Simulation summary

Sr2LaRu3O9 (space group P-3m1, #164) by SOGGA → magnetic moment per atom 0.3 μB/atom
HfMn3CuZn (space group R3m, #160) by PBEsol → lowest ω_opt(Γ) (< 0 if imaginary) 114.0 1/cm
CaPdAuGa2 (space group I-4m2) by PBEsol → bulk modulus B_0 82 GPa
Rh4IrAl5 (space group P4/mmm, #123) by PBEsol → bulk modulus B_0 219 GPa
Au3SnSb2 (space group I4/mmm, #139) by SG4 → ΔH_f -0.1 eV atom⁻¹
Ba4PI4Br (space group C2/m), +1.6% biaxial strain in the (100) plane by AM05 → computed minimum vertical band gap 1.783 eV
Sn3GeSi2 (space group Imm2, #44) by HISS (remark: doubtful) → computed minimum vertical band gap 0.406 eV
FeRh3Al2 (space group P4/mmm, #123), uniaxial strain ε = +1.5% along [100] by r2SCAN → lowest ω_opt(Γ) (< 0 if imaginary) 116.5 1/cm